Calculated properties

Q: What does LDA on r2SCAN+rVV10 geometries give for a vacuum-separated HfO$_{2}$ (001) slab containing 6 cation layers and constructed from the monoclinic structure (space group P21/c) (2 × 1 lateral supercell, no passivation, Nb_Hf ×1 and N_O ×1 per 53 Å² cell, dopants in the outermost cation plane) (remark: the same calculation in r2SCAN+rVV10 missed its lab check)?
A: The E$_{seg}$ relative to the middle of the film (negative means favorable) is -0.885 eV per Nb.

Task: estimate the PBEsol on r2SCAN+rVV10 geometries result for a free-standing ZrO$_{2}$ slab (parent phase: polar orthorhombic Pca21, orientation: (100), cation layers: 6) (Ps ∥ c, clean 1×2 surface supercell, 1 Nb_Zr and 1 N_O per 51 Å² cell, placed in the surface cation layer) (remark: the same calculation in r2SCAN+rVV10 missed its lab check; the doped film is only metastable with the dopants in the middle).
Answer: E$_{seg}$ relative to the middle of the film (negative means favorable) -0.668 eV per Nb